{"compound": "film of CuZn(110) on TiO₂(001) (brookite type)", "method": "r2SCAN+rVV10", "interlayer distance at the interface [angstrom]": 1.92}
{"compound": "Ir(111) on CaO(110) (rock salt structure)", "method": "r2SCAN+rVV10", "interlayer distance at the interface [angstrom]": 2.34}
{"compound": "La(111) on YF3(001) (β-YF3 structure)", "method": "r2SCAN+rVV10", "interlayer distance at the interface [angstrom]": 1.99}
{"compound": "film of Hf(0001) on BN(110) (zinc blende type)", "method": "r2SCAN+rVV10", "interlayer distance at the interface [angstrom]": 1.86}
{"compound": "film of V(110) on orthorhombic perovskite-type SrHfO₃(001)", "method": "r2SCAN+rVV10", "interlayer distance at the interface [angstrom]": 1.39}
{"compound": "TiN(001) on BN(0001) (layered boron nitride structure)", "method": "r2SCAN+rVV10", "interlayer distance at the interface [angstrom]": 2.95}
{"compound": "film of Pd(001) on fluorite-type PbF₂(111)", "method": "r2SCAN+rVV10", "interlayer distance at the interface [angstrom]": 2.05}
{"compound": "film of Ni(111) on orthorhombic perovskite-type NaTaO₃(010)", "method": "r2SCAN+rVV10", "interlayer distance at the interface [angstrom]": 2.17}